Crystal, Symmetry, Case, Functional, Remark, Result
TiN(100) (clean surface), -, "surface Ti atom (bonded to 5 N, and to Si of the adsorbate; level with the adsorbate-free surface's top heavy atom) beside the adsorbed product of the step SiH(NMe2)3 → SiH(NMe2)2* + NMe2*, coverage 0.86 per nm²", RPBE ΔSCF on r²SCAN+rVV10 geometries, "its lab check passed, but had no case like this; the program warned about the relaxation's electronic state; the product may have lower forms", core-level Ti 2p3/2 binding-energy shift (relative to the substrate's own line) -0.01 eV
amorphous phase of In-Ga-Zn-O with 5:1:6 cation stoichiometry, -, "In atom (bonded to 5 O; 2.85 Å from the defect) at an O vacancy holding one H (charge -1; as H on metal; the missing O was bonded to 3 In and 1 Ga; nearest metals In at 2.2 Å, In at 2.6 Å, Ga at 2.7 Å, In at 2.8 Å and In at 3.3 Å)", r2SCAN meta-GGA, "such values missed their lab check, which had only other elements; a learned potential made the glass; it may ionize in a larger cell; metals trap two of the electrons, and in HSE06 such forms are almost never as stable as charge +1", quadrupole coupling C_Q of ¹¹⁵In 149 MHz; field-gradient asymmetry η 0.12
a 6-atom Ag cluster on bare RuAl(110), -, unreacted with the surface, RPBE, "the same calculation in r2SCAN+rVV10 missed its lab check; a larger cell may hold a lower, longer shape", energy of the heaped or upright form less the flat-lying form 0.45 eV
"Si3H8* on CsCl-structured RuSi(110), Ru/Si-terminated, precovered with 14.4 Si nm⁻²", -, 0.97 nm² cell, rev-vdW-DF2, -, net Bader charge on the adsorbate -0.05 e; work function change on adsorption 0.03 eV; highest harmonic wavenumber of the adsorbate 2149 cm-1
polar orthorhombic hafnia, Pca2_1, "Y_Hf center, charge +1, spin 1, about C1 symmetry, nucleus: Hf with 7 O at 2.02 to 2.18 Å, 2.18 Å from the atom with the most spin", HSE06 hybrid DFT, "a lower, rearranged state exists; the defect's images may have set the spin's place; the electron may be partly the host's own; the isotropic part lacks core polarization", isotropic ¹⁷⁷Hf hyperfine coupling a -14.7 MHz; axial ¹⁷⁷Hf hyperfine coupling b (A∥ = a + 2b) -0.37 MHz
AlH(CH3)2 on aluminum-terminated γ-TiAl(110) with a pre-existing iodine coverage of 7.3 atoms per nm², -, 1.37 nm² cell, rev-vdW-DF2, this method missed its lab check on clean surfaces; the surface itself rearranges; the layer rearranges into a lower form than its reference; an adsorbed state may be short-lived; the layer has a lower arrangement that the search missed; the search may have missed a lower arrangement of the layer; may include a further rebuilding of the surface, adsorption energy (negative if bound) -1.07 eV
cubic Y2O3, Ia-3, "Zr on Y's site next to a vacancy of O, charge 0, spin 1/2, on the Y site with 6 O at a mean 2.28 Å, about C1 symmetry", DD-PBE0 on HSE06 geometries, -, net spin on all the O atoms 0.33 electrons; net spin on all the Y atoms 0.48 electrons; net spin on all the Zr atoms 0.19 electrons
N diffusion along the coincidence interface of Cu(111) with bcc Ta(110), -, "matched at 14:10 surface cells, rotated by 10.2°, Ta strained by 3.1% and -2.7%", RPBE, the same calculation in r2SCAN missed its lab check; an idealized interface; the defect probably lies lower away from the interface, segregation energy from its most stable site in bulk Cu (negative if bound) -4.33 eV
Al(CH3)* on Ir(100), -, 1.19 nm² cell, r²SCAN+rVV10//rev-vdW-DF2, "not checked against measurements; a forced packing, past saturation", "mean formation energy per adsorbate (10.9 per nm², against Al(s), CH4(g) and H2(g)) -1.75 eV; mean formation energy per adsorbate (11.8 per nm², against Al(s), CH4(g) and H2(g)) -1.41 eV; mean formation energy per adsorbate (13.4 per nm², against Al(s), CH4(g) and H2(g)) -0.70 eV"
YAG (YAG), -, substitutional vanadium on the Y site, DD-RSH-CAM, this method missed its lab check on levels, emission width at 300 K (hole capture at charge -1) 0.77 eV
4H-silicon carbide, -, "P_Si-S_C associate, 4H polytype, charge +1, on the Si site with 4 C at 1.88 to 1.89 Å and the C site with 4 Si at 1.88 to 1.90 Å, atom: S with 3 Si at 2.14 to 2.15 Å and 1 P at 2.63 Å, part of the defect", PBEsol ΔSCF on r²SCAN geometries, "such values missed their lab check, which had only other elements", core-level S 2p binding-energy shift (relative to S on C's site at charge +2) -1.19 eV
amorphous phase of In-Ga-Zn-O with 1:4:1 cation stoichiometry, -, "Ga atom (bonded to 4 O; 3.89 Å from the defect) at an O vacancy holding one H (charge +1; as H on metal; the missing O was bonded to 2 Ga; nearest metals Ga at 1.8 Å, Ga at 2.4 Å, Zn at 2.7 Å, Ga at 2.9 Å and Zn at 3.0 Å)", HSE06 on r²SCAN geometries, such values missed their lab check; a learned potential made the glass, quadrupole coupling C_Q of ⁷¹Ga 9.6 MHz